First-principles data

With HSE, we obtain for a neutral La-on-Ba antisite (La_Ba) in trigonal Ba2LaFe3O9 in No. 164 (pure-element reservoirs, 45-atom supercell) (remark: doubtful: it includes the strain energy of another functional's geometry) a formation energy of -3.58 eV.
With r²SCAN, we obtain for a neutral Al-site vacancy (V_Al) (next to 2 N) in monoclinic Ga4Al4N5As3 in No. 8 (supercell of 32 atoms) a largest shift of a host atom of 0.458 Å.